{"formula": "PtSTe", "sg": "P-6m2", "case": "on the lattice of WSTe", "xc": "optB88-vdW", "density of electronic states g(E) within roughly 0.2 eV on either side of the Fermi level [states/eV per atom]": 0.682}
{"formula": "MoB2 (molybdenum diboride)", "sg": "No. 194", "xc": "LDA", "density of electronic states g(E) within roughly 0.2 eV on either side of the Fermi level [states/eV per atom]": 0.215}
{"formula": "bismuth ruthenium iron oxide (Bi2RuFeO6)", "sg": "No. 146", "case": "+1% (0001) biaxial strain", "xc": "PBE", "remark": "doubtful: the average over energy may be far from the value at the Fermi level itself, and can even change the other way", "density of electronic states g(E) within roughly 0.2 eV on either side of the Fermi level [states/eV per atom]": 0.626}
{"formula": "TiPdZn2 intermetallic", "sg": "No. 123", "case": "+1.6% (100) biaxial strain, out-of-plane dimension fixed", "xc": "PBE", "density of electronic states g(E) within roughly 0.2 eV on either side of the Fermi level [states/eV per atom]": 0.827, "mean magnitude of the group velocity on the Fermi surface [10⁵ m/s]": 3.416}
{"formula": "VMoZn6 intermetallic", "sg": "No. 123", "xc": "PBE", "density of electronic states g(E) within roughly 0.2 eV on either side of the Fermi level [states/eV per atom]": 0.310}
{"formula": "Ta2W2Mo3 intermetallic", "sg": "No. 12", "case": "-0.8% (001) biaxial strain", "xc": "PBEsol", "density of electronic states g(E) within roughly 0.2 eV on either side of the Fermi level [states/eV per atom]": 0.444, "strain energy E_s [meV atom⁻¹]": 2.797, "half-trace of the in-plane stress tensor (compression negative) [GPa]": -3.272}
{"formula": "Fe2CoPt2 intermetallic", "sg": "No. 107", "xc": "revTPSS", "density of electronic states g(E) within roughly 0.2 eV on either side of the Fermi level [states/eV per atom]": 0.681, "spin polarisation in the vicinity of the Fermi level [%]": -38.94, "largest on-site spin moment [Bohr magnetons]": 2.787}
{"formula": "FeNi intermetallic", "sg": "No. 221", "xc": "LDA", "density of electronic states g(E) within roughly 0.2 eV on either side of the Fermi level [states/eV per atom]": 1.647, "mean magnitude of the group velocity on the Fermi surface [10⁵ m/s]": 2.464, "spin polarisation in the vicinity of the Fermi level [%]": -79.67, "largest on-site spin moment [Bohr magnetons]": 2.594, "lab value": "Fe0.5Ni0.5 (alloy, Fm-3m): ordered moment 2.54 μB (single crystal, for Fe, 300 K, disordered, neutron scattering)"}
{"formula": "hafnium titanium niobium nitride (Hf2TiNb2N5)", "sg": "No. 71", "case": "+2.25% (010) biaxial strain, out-of-plane dimension fixed", "xc": "LDA (VWN)", "density of electronic states g(E) within roughly 0.2 eV on either side of the Fermi level [states/eV per atom]": 0.445}
{"formula": "AlSb (aluminium antimonide)", "sg": "No. 166", "xc": "revTPSS", "density of electronic states g(E) within roughly 0.2 eV on either side of the Fermi level [states/eV per atom]": 0.508, "mean magnitude of the group velocity on the Fermi surface [10⁵ m/s]": 13.91}
{"formula": "ordered Ge0.5Sn0.5C", "sg": "No. 160", "xc": "MS2", "density of electronic states g(E) within roughly 0.2 eV on either side of the Fermi level [states/eV per atom]": 0.047}
{"formula": "Zr4HfC2O3", "sg": "No. 166", "case": "lattice fixed to that of HfZr4C2N3", "xc": "PBEsol", "density of electronic states g(E) within roughly 0.2 eV on either side of the Fermi level [states/eV per atom]": 0.394}
{"formula": "Pt3NiAl4", "sg": "R3", "xc": "rSCAN", "remark": "doubtful", "density of electronic states g(E) within roughly 0.2 eV on either side of the Fermi level [states/eV per atom]": 0.179}
{"formula": "Nb3CP2", "sg": "No. 155", "xc": "PBEsol", "density of electronic states g(E) within roughly 0.2 eV on either side of the Fermi level [states/eV per atom]": 0.683, "G_Hill [GPa]": 96.68, "Young's modulus (Voigt–Reuss–Hill average) [GPa]": 252.3, "second-order elastic constant C11 [GPa]": 294.9, "second-order elastic constant C12 [GPa]": 158.9, "second-order elastic constant C13 [GPa]": 160.7}
{"formula": "hcp titanium", "xc": "r²SCAN+D3(BJ)-ATM", "density of electronic states g(E) within roughly 0.2 eV on either side of the Fermi level [states/eV per atom]": 0.889, "mean magnitude of the group velocity on the Fermi surface [10⁵ m/s]": 3.187, "ΔE vs. BCC [meV atom⁻¹]": -135.0}
{"formula": "Zn2PbSn intermetallic", "sg": "No. 6", "case": "-2% (001) biaxial strain", "xc": "LAK", "density of electronic states g(E) within roughly 0.2 eV on either side of the Fermi level [states/eV per atom]": 0.376, "mean magnitude of the group velocity on the Fermi surface [10⁵ m/s]": 11.63}
{"formula": "CdO (cadmium monoxide)", "sg": "No. 225", "xc": "PW91", "remark": "doubtful", "density of electronic states g(E) within roughly 0.2 eV on either side of the Fermi level [states/eV per atom]": 0.043}
{"formula": "calcium silver germanide (CaAgGe)", "sg": "No. 189", "case": "+1.5% (0001) biaxial strain, out-of-plane dimension fixed", "xc": "rSCAN", "density of electronic states g(E) within roughly 0.2 eV on either side of the Fermi level [states/eV per atom]": 0.534, "strain energy E_s [meV atom⁻¹]": 4.097, "half-trace of the in-plane stress tensor (compression negative) [GPa]": 2.028}
{"formula": "TiNbSe3Te", "sg": "No. 156", "case": "-1.5% (0001) biaxial strain", "xc": "LDA", "density of electronic states g(E) within roughly 0.2 eV on either side of the Fermi level [states/eV per atom]": 0.806}
{"formula": "Fe2PtNi intermetallic", "sg": "No. 47", "xc": "r²SCAN", "density of electronic states g(E) within roughly 0.2 eV on either side of the Fermi level [states/eV per atom]": 0.579, "mean magnitude of the group velocity on the Fermi surface [10⁵ m/s]": 4.706, "spin polarisation in the vicinity of the Fermi level [%]": -56.60, "largest on-site spin moment [Bohr magnetons]": 3.185}
{"formula": "NbVN2", "sg": "Pmm2", "case": "+2.25% biaxial strain in the (001) plane", "xc": "r²SCAN", "density of electronic states g(E) within roughly 0.2 eV on either side of the Fermi level [states/eV per atom]": 0.094, "strain energy E_s [meV atom⁻¹]": 21.93, "half-trace of the in-plane stress tensor (compression negative) [GPa]": 15.59}
{"formula": "Co2CuAg intermetallic", "sg": "No. 156", "xc": "PBEsol", "density of electronic states g(E) within roughly 0.2 eV on either side of the Fermi level [states/eV per atom]": 0.584, "largest on-site spin moment [Bohr magnetons]": 1.714}
{"formula": "MnP-type iron(III) phosphide", "sg": "No. 62", "xc": "PBE+D2", "remark": "doubtful", "density of electronic states g(E) within roughly 0.2 eV on either side of the Fermi level [states/eV per atom]": 0.243}
{"formula": "ZrSiCSn", "sg": "No. 31", "xc": "LDA", "density of electronic states g(E) within roughly 0.2 eV on either side of the Fermi level [states/eV per atom]": 0.568}
{"formula": "CoCu2Al intermetallic", "sg": "No. 160", "xc": "LDA", "density of electronic states g(E) within roughly 0.2 eV on either side of the Fermi level [states/eV per atom]": 0.742, "mean magnitude of the group velocity on the Fermi surface [10⁵ m/s]": 3.046, "spin polarisation in the vicinity of the Fermi level [%]": -44.51, "largest on-site spin moment [Bohr magnetons]": 0.949}
{"formula": "LaY", "sg": "P-6m2", "case": "at 2 GPa", "xc": "PBE", "density of electronic states g(E) within roughly 0.2 eV on either side of the Fermi level [states/eV per atom]": 1.730}
{"formula": "B2 CuZr", "xc": "r²SCAN", "density of electronic states g(E) within roughly 0.2 eV on either side of the Fermi level [states/eV per atom]": 1.393, "mean magnitude of the group velocity on the Fermi surface [10⁵ m/s]": 2.897}
{"formula": "germanium-IV", "case": "-1% (111) biaxial strain", "xc": "r²SCAN", "density of electronic states g(E) within roughly 0.2 eV on either side of the Fermi level [states/eV per atom]": 0.152}
{"formula": "4H-metallic silver", "case": "under uniaxial strain of +1.5% in the [1-100] direction", "xc": "SCC-DFTB (tight binding)", "density of electronic states g(E) within roughly 0.2 eV on either side of the Fermi level [states/eV per atom]": 0.346, "mean magnitude of the group velocity on the Fermi surface [10⁵ m/s]": 11.30, "strain energy E_s [meV atom⁻¹]": 0.839, "σ_uniaxial (tensile > 0) [GPa]": 0.859}
{"formula": "GeVCSn", "sg": "R3m", "xc": "rev-vdW-DF2", "remark": "doubtful: the average over energy may be far from the value at the Fermi level itself, and can even change the other way", "density of electronic states g(E) within roughly 0.2 eV on either side of the Fermi level [states/eV per atom]": 0.594}
{"formula": "titanium niobium molybdenum nitride (TiNb2MoN4)", "sg": "No. 156", "case": "+1% (11-20) biaxial strain, out-of-plane dimension fixed", "xc": "revPBE", "density of electronic states g(E) within roughly 0.2 eV on either side of the Fermi level [states/eV per atom]": 0.396}
{"formula": "WZrS2Te2", "sg": "P-6m2", "xc": "PBE+D3(BJ)", "density of electronic states g(E) within roughly 0.2 eV on either side of the Fermi level [states/eV per atom]": 0.516}